Simulation summary

crystal; case; functional; remark; activation barrier from reactants adsorbed at infinite separation [eV]
the reaction CH3NC* + O* → CH2NC* + OH* on Ru(0001); -; rev-vdW-DF2; this method missed its lab check; 1.31
the reaction MoCp2Cl2* + H* → MoCp2Cl* + HCl* on Mo(110); -; RPBE//rev-vdW-DF2; "the barrier may be far too high, as the path may not begin at the reactant's lowest pose; probably too high; only an estimate, as no saddle converged"; 2.68
reaction Rh(Me-amd)* + O* → Rh* + CH3NC(CH3)(O)NCH3* on Rh(111); Me-amd: N,N'-dimethylacetamidinate; r2SCAN+rVV10//rev-vdW-DF2; "the same calculation in rev-vdW-DF2 missed its lab check; the saddle is only one stage's, and another may be higher; the barrier may be too low, as DFT didn't follow the whole path; DFT didn't follow the whole path; the slab's lower magnetic state isn't used; the top lies below the separated reactants or products"; 0.80